First-principles data

monoclinic BaTiW29Al4Ge2B32(0 0 1) slab (Cm, No. 8) / DFT (r2SCAN) / surface energy σ: 0.84 J/m²
WS2 (P-62c) / r²SCAN+D4 / energy barrier for interlayer sliding: 0.12 meV/Å^2 / interlayer slip barrier (harder-to-shear interface if there are two): 0.12 meV/Å^2
orthorhombic Mg2In2O5(1 2 0) slab (Pbam, No. 55) / DFT (r2SCAN) (remark: may be polar) / surface energy σ: 2.00 J/m²
orthorhombic CuAl2BO6(1 0 1) slab (Pnma, No. 62) / r²SCAN+U / surface energy σ: 1.27 J/m²